kesterite copper zinc tin sulfide, neutral missing sulfur atom (V_S), S-rich conditions | DFT-r2SCAN | E_form: 2.01 eV
Sc4Pd3Cu (P4/mmm), neutral missing scandium atom (V_Sc), Sc-rich conditions | DFT-r2SCAN | E_form: 2.13 eV
ScIr2O6 (P-31m), neutral O vacancy, O-rich | DFT-r2SCAN | E_form: 2.93 eV
SrCaLaNbO6 (Pc), neutral missing niobium atom (V_Nb), Nb-rich conditions | DFT-r2SCAN | E_form: 15.88 eV
HfTi2C3 (P-3m1), neutral missing carbon atom (V_C), C-rich conditions | DFT-r2SCAN | E_form: 0.88 eV
Bi2Si3O9 (P6_3/m), neutral missing oxygen atom (V_O), O-rich conditions | r²SCANh | E_form: 4.88 eV
Sr3Cu2Sc2O5S2 (I4/mmm), neutral missing oxygen atom (V_O), O-rich conditions | DFT-r2SCAN | E_form: 6.49 eV
delafossite SmCuO2, neutral missing oxygen atom (V_O), O-rich conditions | DFT-HSE06 | E_form: 5.27 eV
Y4HfIr5 (P4/mmm), neutral missing yttrium atom (V_Y), Y-rich conditions | DFT-r2SCAN | E_form: 3.31 eV
SmAlGe2O7 (P2_1/c), neutral missing oxygen atom (V_O), O-rich conditions | DFT-HSE06 | E_form: 3.35 eV
monoclinic copper germanium sulfide, neutral missing copper atom (V_Cu), Cu-rich conditions | DFT-r2SCAN | E_form: 0.46 eV
BaIrIn2 (Cmcm), neutral In vacancy, In-rich | DFT-r2SCAN | E_form: 1.88 eV
CaAg (Cmcm), neutral missing calcium atom (V_Ca), Ca-rich conditions | DFT-r2SCAN | E_form: 2.01 eV
ZnIn2SnO6 (R3), neutral missing oxygen atom (V_O), O-rich conditions | DFT-r2SCAN | E_form: 3.99 eV
CaIr2O6 (P-31m), neutral O vacancy, O-rich | DFT-HSE06 | E_form: 2.78 eV
pyrophanite (manganese(II) titanate), neutral missing manganese atom (V_Mn), Mn-rich conditions | r²SCAN+U | E_form: 4.41 eV